{"formula": "gaseous Si(OMe)3(Me-amd)", "case": "Me-amd: N,N'-dimethylacetamidinato", "xc": "PBE0-D3(BJ)", "shortest Si–O bond distance between the central atom and a ligand [Å]": 1.621, "maximum centre–ligand Si–O bond distance [Å]": 1.638, "shortest Si–N bond distance between the central atom and a ligand [Å]": 1.750, "maximum centre–ligand Si–N bond distance [Å]": 2.677, "intrinsic atomic orbital charge on the central Si [e]": 1.74, "central-atom Si charge from Bader charge analysis [e]": 3.24}
{"formula": "wurtzite Al0.75Sc0.25N with Ca on 4.17% of the cation sites and Si on 4.17% of the cation sites", "case": "stress-free, one quasi-random Al32Sc12Si2Ca2N48 cell", "xc": "r²SCAN+rVV10", "static k value perpendicular to the c-axis at fixed strain": 9.35, "static k value along c at fixed strain": 12.41}
{"formula": "sublimation 1/2 In2(C6H12NO)2(Me)4(s) → InC8H18NO(g) (C6H12NO has SMILES CC([O-])=NC(C)(C)C)", "case": "molecular crystal, space group P-1, hypothetical packing copied from the Al analogue", "xc": "r²SCAN+rVV10//rev-vdW-DF2", "remark": "the same calculation in rev-vdW-DF2 missed its lab check on differences between like compounds", "ΔE_sub (static, no vibrations) [kJ/mol]": 110.9, "enthalpy of sublimation at 298 K [kJ/mol]": 105.2}
{"formula": "baddeleyite (zirconia)", "case": "Nᵢ, charge -2, spin 1/2, about C1 symmetry, nucleus: Zr with 7 O at 2.10 to 2.44 Å and 1 N at 2.17 Å, 2.17 Å from the atom with the most spin", "xc": "HSE", "remark": "this charge is never the stable one; the isotropic part is numerically unsure by about 3 MHz; the isotropic part lacks core polarization", "zirconium-91 principal hyperfine coupling (smallest in magnitude) [MHz]": 4.03, "⁹¹Zr principal hyperfine coupling constant of intermediate magnitude [MHz]": 8.41, "⁹¹Zr hyperfine interaction tensor eigenvalue of greatest magnitude [MHz]": 9.20}